Simulation summary

With PW6B95-D3(BJ)//ωB97X-D3(BJ), we obtain for the gas-phase ligand exchange Ir(acac)(CO)2 + Al(CH3)2Cl → IrCl(CO)2 + Al(acac)(CH3)2 (acac: acetylacetonate) (remark: not checked against measurements) a TS enthalpy at 298 K relative to separated reactants (singlet pathway, step 2 of 2) of -84.4 kJ mol⁻¹.
Calculations on a C atom (bonded to 3 H and C) of intact adsorbed Pt(MeCp)Me3 on clean C54-TiSi2(001) slab (0.64 nm⁻² coverage) with r²SCAN+rVV10 (remark: the thin slab distorts; the surface is metastable, as it has a lower form; partly dissociated, with a bond stretched by over 18%; at best metastable, as a reacted form is lower) yield a min. C-H bond distance of 1.09 Å, a d_max(C–H) of 1.10 Å, a length of the C–C bond of 1.49 Å and a vertical offset Δz from the highest non-H atom of the pre-adsorption surface of 3.0 Å.
With ωB97X-D3(BJ), we obtain for gaseous BMe2(OAc) (name: (acetato)dimethylborane) a B–C interatomic distance (central atom to ligand) of 1.581 Å, a B–O interatomic distance (central atom to ligand) of 1.628 Å, a C–B–C angle of 122 degrees, a θ(C–B–O) of 112 degrees and an O–B–O angle of 80 degrees.
With r²SCAN, we obtain for the rhodium interstitial in m-hafnia (q = +1) (remark: such values missed their lab check) an initial-state O 1s BE shift vs. the perfect crystal (avg. of 4 atoms, 2.0 Å from defect center) of 0.97 eV, an initial-state O 1s BE shift vs. the perfect crystal (avg. of 2 atoms, 2.8 Å from defect center) of 0.10 eV, an initial-state O 1s BE shift vs. the perfect crystal (avg. of 2 atoms, 3.1 Å from defect center) of 0.23 eV, a defect-induced change in the 1s binding energy of one oxygen atom 3.4 Å from the center of the defect (initial-state model, relative to the perfect crystal) of 0.24 eV and an initial-state O 1s BE shift vs. the perfect crystal (avg. of 2 atoms, 4.2 Å from defect center) of 0.38 eV.
With r²SCAN-D4//ωB97X-D3(BJ), we obtain for the gas-phase protolysis CoCp(CO)2 + N2H4 → Co(NH2NH)(CO)2 + CpH (remark: the same calculation in ωB97M-V missed its lab check on transition metals' reaction enthalpies) a ΔH_r(T = 298 K) of 100.9 kJ mol⁻¹.
Calculations on the reaction Ru(CO)5* + O* → Ru(CO)4* + CO2* on the Ru(0001) surface with harmonic transition-state theory on optB88-vdW//rev-vdW-DF2 (remark: the same calculation in rev-vdW-DF2 missed its lab check on barriers; only an estimate, as no saddle converged; a reactant or product has no intact minimum) yield a log10 k_b (s⁻¹ per site, unit coverages) at 300 °C of 4.2.
Calculations on a pair of neutral Cr and Zr atoms in vacuum (lowest-energy state found, with respect to the isolated atoms) with scalar-relativistic Hartree-Fock (remark: not checked against measurements) yield an E_int at R = 1.2 Å of 44.44 eV, an E_int at R = 1.3 Å of 29.03 eV, an E_int at R = 1.4 Å of 19.49 eV, an E_int at R = 1.5 Å of 13.34 eV, an E_int at R = 1.6 Å of 9.312 eV and an E_int at R = 1.8 Å of 4.830 eV.
Calculations on a copper-for-aluminum substitution in cubic aluminum arsenide with HSE (remark: less sure for a partly filled d or f shell; this method missed its lab check) yield an ε(1-/2-) − E_v of 1.15 eV and an E_c − ε(1-/2-) of 0.94 eV.
Calculations on CH2C(O)CHNCH2O* on Cu(111) with rev-vdW-DF2 yield a shortest O-Cu distance (adsorbate O, surface Cu) of 2.01 Å, a shortest N-Cu distance (adsorbate N, surface Cu) of 2.02 Å, a maximum C-C bond length within the adsorbate of 1.46 Å, a maximum C–O bond distance in the adsorbate of 1.38 Å and a maximum C–N bond distance in the adsorbate of 1.49 Å.
With scalar-relativistic MP2, we obtain for a pair of neutral Rb and I atoms in vacuum (lowest-energy state found, with respect to the isolated atoms) (remark: not checked against measurements) an E_int at R = 0.4 Å of 5397.7 eV, an E_int at R = 0.45 Å of 3839.9 eV, an E_int at R = 0.5 Å of 2832.4 eV, an E_int at R = 0.6 Å of 1652.3 eV, an E_int at R = 0.7 Å of 995.8 eV and an E_int at R = 0.8 Å of 606.7 eV.
With DD-PBE0, we obtain for self-trapped holes (a peroxide at charge +2) in amorphous In-Ga-Zn oxide (In:Ga:Zn = 2:1:3) (on atoms within a few Å of an O site at the top of the valence band, originally bonded to Zn at 1.93 Å, Zn at 1.95 Å, Zn at 2.00 Å, In at 2.52 Å) (remark: a learned potential made the glass; not checked against measurements, and a related check on crystals missed; one site in one model) an E_c − ε(2+/0) of 1.71 eV and an ε(2+/0) − E_v of 1.22 eV.
With rev-vdW-DF2, we obtain for the reaction CCHCHCHCCH2CH2CO* + O* → CCHCHCHCCHCH2CO* + OH* on the Rh(211) surface (remark: this method missed its lab check) an activation energy relative to the separately adsorbed reactants of 1.24 eV.
Calculations on the gas-phase dissociative ionization e⁻ + Cu(acac)(NH3) → Cu(NH3) + acac⁺ (rearranged) + 2 e⁻ (acac: acetylacetonato) with B2GP-PLYP-D3(BJ)//ωB97X-D3(BJ) (remark: not checked against measurements) yield a thermochemical threshold E_th(0 K) of 12.55 eV.
With r²SCAN+rVV10, we obtain for Sn-doped antipolar orthorhombic Pbca ZrO2 with 3.12% of the cation sites occupied by Sn (fully relaxed Zr31SnO64 supercell, one special quasi-random structure) a mean atomic charge of Sn from Bader analysis of 2.60 e, a mean atomic charge of Zr from Bader analysis of 2.69 e and a mean atomic charge of O from Bader analysis of -1.34 e.
With r²SCAN ΔSCF on r²SCAN+rVV10 geometries, we obtain for a surface O atom (bonded to Si, and to Hf of the adsorbate; 0.3 Å below the adsorbate-free surface's top heavy atom) beside the adsorbed product of the step O-Hf(NEt2)3* → O-HfH(NEt2)2* + EtN=CHMe (earlier: Hf(NEt2)4 binds at O-H and loses NEt2 as HNEt2) on hydroxylated α-cristobalite SiO2(101) (single silanols, 4.9 OH/nm²) (0.61 nm⁻² coverage) (remark: its lab check passed, but had no case like this; the product may have lower forms) an O 1s binding energy (referenced to the vacuum level of the adsorbate-free surface, calibrated to one measured line) of 536.49 eV, an E_B(O 1s) − E_B(substrate O 1s) of -1.49 eV, an initial-state contribution to the substrate-referenced oxygen 1s binding-energy shift of -0.81 eV and a final-state contribution to the O 1s core-level shift relative to the substrate peak of -0.68 eV.
Calculations on the gas-phase dissociative ionization e⁻ + InH2(OMe) → InH(OMe) + H⁺ + 2 e⁻ with CCSD(T)//ωB97X-D3(BJ) (remark: not checked against measurements) yield a thermochemical threshold E_th(0 K) of 16.56 eV.
Calculations on a Cl atom (in AlCl2; bonded to Al) of the adsorbed product of the step AlCl3 → AlCl2* + Cl* on bare Ir(111) (coverage 0.98 per nm²) with r²SCAN ΔSCF on r²SCAN+rVV10 geometries (remark: its lab check passed, but had no case like this; the product may have lower forms) yield an E_B(Cl 2p3/2) (E_F = 0, calibrated to one experimental line) of 198.30 eV.
With ωB97X-D3(BJ), we obtain for gaseous CoBr(CO)⁻ (doublet, anion of: bromo(carbonyl)cobalt) a distance between Co and Br of 2.319 Å, a distance between Co and C of 1.685 Å and a θ(Br–Co–C) of 180 degrees.
Calculations on the reactant complex of the gas-phase reaction Hf(N(CH3)2)4 + Si(NH2)4 → Hf(NHSi(NH2)3)(N(CH3)2)3 + HN(CH3)2 (singlet; second reactant: a molecular model of an amino group; surface modeled: silicon nitride) with ωB97M-V//ωB97X-D3(BJ) (remark: not checked against measurements) yield an enthalpy minus the summed enthalpies of the isolated reactants, all at 298 K of -79.3 kJ mol⁻¹.
Calculations on a neutral Al atom on Si's site in bare Si(001)-2×1 in a supercell containing four dimers (periodic surface cell, 1.18 nm²) with r²SCAN+rVV10 yield an average bond length between Al in the outermost atomic layer and its host neighbors of 2.41 Å, an average Al–host bond length for Al in the second atomic layer of 2.45 Å, a mean length of the Al atom's bonds to the host (in the third atomic layer (between the dimer rows)) of 2.44 Å, a mean length of the Al atom's bonds to the host (in the third atomic layer (under a dimer row)) of 2.66 Å, a mean length of the Al atom's bonds to the host (in the fourth atomic layer (between the dimer rows)) of 2.44 Å and a mean length of the Al atom's bonds to the host (in the fourth atomic layer (under a dimer row)) of 2.46 Å.
With scalar-relativistic PBE0, we obtain for an isolated pair of neutral Xe and Ba atoms (lowest electronic state found, relative to the separate atoms) (remark: not checked against measurements) an E_int at R = 0.8 Å of 819.5 eV, an E_int at R = 0.9 Å of 533.5 eV, an E_int at R = 1 Å of 356.9 eV, an E_int at R = 1.1 Å of 247.9 eV, an E_int at R = 1.2 Å of 177.1 eV and an E_int at R = 1.3 Å of 128.9 eV.
With HSE06 ΔSCF on r²SCAN+rVV10 geometries, we obtain for an N atom (in NH2; bonded to 2 H, and to Si of the surface; one of 2 alike) of reacted N2H4 (split into 2 × NH2 (on Si)) on clean Si(100)-p(2×2) with buckled dimers (0.85 nm⁻² coverage) (remark: not checked against measurements; other products may be lower) a N 1s core-level shift with respect to N bound to 2 H and another N in gaseous N2H4 of -2.78 eV.
Calculations on C on O's site next to N on O's site in α-Al2O3 (R-3c) (charge +1, spin 1, about C1 symmetry, nucleus: Al with 5 O at 1.86 to 1.99 Å and 1 C at 2.02 Å, 2.02 Å from the atom with the most spin) with PBEsol on HSE06 geometries (remark: the ground state is unsure; the sign means little, as η is near 1) yield an e²qQ/h of ²⁷Al of -4.72 MHz.
Calculations on wurtzite-structure AlN with 4.17% of its cation sites occupied by Lu (fully relaxed Al46Lu2N48 supercell, one special quasi-random structure) with HSE yield an ε_⊥(0) relative to c at fixed strain of 7.94 and a static dielectric constant parallel to c at constant strain, ε_∥^S of 9.48.
Calculations on an isolated pair of neutral Pt atoms (lowest electronic state found, the interaction energy over the bare nuclei's repulsion) with scalar-relativistic r²SCAN (remark: not checked against measurements) yield a screening function at an interatomic distance of 0.45 Å of 0.0409, a screening function at an interatomic distance of 0.5 Å of 0.0316, a screening function at an interatomic distance of 0.6 Å of 0.0195, a screening function at an interatomic distance of 0.7 Å of 0.0126, a screening function at an interatomic distance of 0.8 Å of 0.00832 and a screening function at an interatomic distance of 0.9 Å of 0.00556.
Calculations on (001)-oriented polar orthorhombic HfO2 (space group Pca2_1) between short-circuited niobium-terminated NbN(111) electrodes (monodomain film of 8 cation layers, rocksalt NbN electrodes strained to the film lattice, sharp interfaces, P relative to cubic fluorite) with r²SCAN+rVV10 (remark: not checked against measurements) yield an out-of-plane internal field E_int in the film (positive if parallel to the polarization) of 3.7 MV/cm.
With B2GP-PLYP-D3(BJ)//ωB97X-D3(BJ), we obtain for the gas-phase ion-pair formation e⁻ + Sb(OMe)2 → Sb(OMe)⁻ + OCH3⁺ (rearranged) + e⁻ (remark: not checked against measurements) a thermochemical threshold E_th(0 K) of 8.97 eV.
With HSE06 ΔSCF on r²SCAN geometries, we obtain for an In atom (neighbours O at 1.99, 2.05, 2.09 and 2.11 Å; nearest metal In at 3.21 Å; 3.85 Å from the defect) at interstitial H (charge +1; as a hydroxyl; nearest metals Ga at 2.4 Å, In at 2.7 Å, Ga at 3.3 Å, Zn at 3.5 Å and Ga at 3.7 Å) in amorphous InGaZnO4 of low density (4.75 g/cm³) (remark: not checked against measurements; a learned potential made the glass; without the cell's charged background, about 0.2 eV higher per unit of positive charge) a ΔE_B(In 3d) with respect to the pristine-film In average of 0.22 eV.
With r²SCAN, we obtain for the coherent (111) twin boundary in titanium aluminide (TiAl) (No. 123) (in-plane biaxial strain of +2% (positive = tensile)) (remark: not checked against measurements; a lower, probably false magnetic state was set aside) a fault energy per unit area of 77.4 mJ/m².
Calculations on the gas-phase reaction [Cu(iPr-amd)]2 → 2 Cu(iPr-amd) (iPr-amd: N,N'-diisopropylacetamidinato) with a collision-limit estimate on r²SCAN-D4//PBE0-D3(BJ) (remark: not checked against measurements; the functionals disagree widely) yield an upper limit of log10 k∞ (k∞ in s⁻¹) at 200 °C of -28.2, an upper limit of log10 k∞ (k∞ in s⁻¹) at 300 °C of -19.4 and an upper limit of log10 k∞ (k∞ in s⁻¹) at 400 °C of -13.3.
With r²SCAN-D4//ωB97X-D3(BJ), we obtain for gaseous FeCp(NH2) (name: amido(cyclopentadienyl)iron) (remark: not checked against measurements) a vertical ionization energy of 7.07 eV, a vertical first electron affinity of 0.51 eV, an electron affinity (adiabatic) of 0.60 eV and a vertical detachment energy of the anion of 0.77 eV.
Calculations on perovskite-phase SrTiO3 with Y occupying 4 of the Sr sites and Al occupying 4 of the Ti sites in 8 formula units (one stress-free quasi-random supercell, space group: P1, pseudocubic axes: a ≤ b ≤ c, single domain, temperature: 0 K, strain: fixed) with DFT-LDA (remark: the same calculation in r2SCAN+rVV10 missed its lab check; the cell is polar, so this may be a frozen ferroelectric's response; omits the quantum motion that keeps real SrTiO3 non-polar) yield a lowest eigenvalue of ε(0) of 37.3, a middle eigenvalue of the static dielectric tensor of 38.2 and a static dielectric constant ε_s (largest principal component) of 43.2.